Simulation summary

Ag$_{5}$CuSn$_{2}$ (Pmm2) was studied in r2SCAN meta-GGA (remark: doubtful: it includes the strain energy of another functional's geometry), where its ΔE$_{f}$ equals 0.1 eV atom⁻¹. hafnium germanate (P$\bar{4}$2$_{1}$m) was studied in AM05, where its directionally averaged hole effective mass (harmonic mean) equals 1.943 m_e.